1. tetragonal La$_{2}$Pt$_{3}$AuSi$_{4}$ [P$\bar{4}$m2]: r2SCAN DOS at E$_{F}$ 0.42 per eV per atom
2. Nb2RuB2 [Immm]: r2SCAN DOS at E$_{F}$ 0.49 per eV per atom
3. cubic Hf$_{2}$TcIr [Fm$\bar{3}$m]: r2SCAN DOS at E$_{F}$ 0.15 per eV per atom
4. orthorhombic SrIr$_{2}$Si$_{2}$ [Fddd]: r2SCAN DOS at E$_{F}$ 0.25 per eV per atom
5. tetragonal YbZr$_{2}$Ru$_{3}$ [P4/mmm]: r2SCAN DOS at E$_{F}$ 0.82 per eV per atom
6. hexagonal Hf$_{3}$Ni$_{2}$PtZn$_{3}$ [P$\bar{6}$2m]: r2SCAN DOS at E$_{F}$ 0.57 per eV per atom
7. Co2IrNb4Se12 [C2/m]: r2SCAN+rVV10 DOS at E$_{F}$ 0.20 per eV per atom
8. cubic CuNi$_{4}$InSe$_{8}$ [F$\bar{4}$3m]: r2SCAN DOS at E$_{F}$ 0.36 per eV per atom
9. trigonal TiV$_{3}$Ga$_{2}$C$_{2}$ [P3m1]: r2SCAN DOS at E$_{F}$ 0.44 per eV per atom
10. monoclinic BaAgAuBi$_{2}$ [P2$_{1}$/m]: r2SCAN+rVV10 DOS at E$_{F}$ 0.37 per eV per atom
11. Y2Mn4Ga3C3 [C2]: r2SCAN DOS at E$_{F}$ 0.33 per eV per atom
12. Ni2Pd8Ag [C2/m]: r2SCAN DOS at E$_{F}$ 0.69 per eV per atom
13. tetragonal Sc$_{2}$MgAu$_{2}$ [P4/mbm]: r2SCAN DOS at E$_{F}$ 0.80 per eV per atom
14. hexagonal Ti$_{5}$Si$_{3}$C [P6$_{3}$/mcm]: r2SCAN DOS at E$_{F}$ 0.57 per eV per atom
15. tetragonal Mg$_{2}$Co$_{2}$Ge [P4/mbm]: r2SCAN DOS at E$_{F}$ 0.80 per eV per atom
16. CsAuTl [P21/c]: r2SCAN DOS at E$_{F}$ 0.49 per eV per atom
17. Tl5UTe4 [C2/m]: r2SCAN+rVV10 DOS at E$_{F}$ 0.18 per eV per atom
18. Ga3Al [I4/mmm]: r2SCAN DOS at E$_{F}$ 0.36 per eV per atom
19. rhombohedral Sc$_{4}$Ni$_{2}$RhGa [R$\bar{3}$m]: r2SCAN DOS at E$_{F}$ 0.40 per eV per atom
20. trigonal SrCaNi$_{2}$As$_{2}$ [P$\bar{3}$m1]: r2SCAN DOS at E$_{F}$ 0.67 per eV per atom
21. monoclinic Sc$_{6}$ZrIn$_{3}$ [P2$_{1}$/m]: r2SCAN DOS at E$_{F}$ 0.82 per eV per atom
22. monoclinic Ca$_{3}$PtSi$_{3}$ [C2/m]: r2SCAN DOS at E$_{F}$ 0.29 per eV per atom
23. rhombohedral Mg$_{2}$SbSe [R$\bar{3}$m]: r2SCAN DOS at E$_{F}$ 0.26 per eV per atom
24. tetragonal HfZr$_{4}$Ge$_{4}$ [P4$_{1}$2$_{1}$2]: r2SCAN DOS at E$_{F}$ 0.60 per eV per atom
25. orthorhombic Co$_{7}$Ni$_{3}$ [Amm2]: r2SCAN DOS at E$_{F}$ 0.74 per eV per atom
26. orthorhombic TaFeIrPt [Pmmm]: r2SCAN DOS at E$_{F}$ 0.33 per eV per atom
27. tetragonal Pd$_{3}$Cu$_{4}$Ag [I4/mmm]: r2SCAN DOS at E$_{F}$ 0.23 per eV per atom
28. monoclinic Mo$_{2}$Al$_{8}$Si [C2/m]: r2SCAN DOS at E$_{F}$ 0.35 per eV per atom
29. Hf3Mo2Zn [Cmmm]: r2SCAN DOS at E$_{F}$ 0.83 per eV per atom
30. orthorhombic HfZrTiIr [Imm2]: r2SCAN DOS at E$_{F}$ 0.75 per eV per atom
31. orthorhombic HfFeSi$_{2}$ [Immm]: r2SCAN DOS at E$_{F}$ 0.41 per eV per atom
32. cubic CuNi$_{2}$Te$_{4}$ [Fd$\bar{3}$m]: r2SCAN DOS at E$_{F}$ 0.51 per eV per atom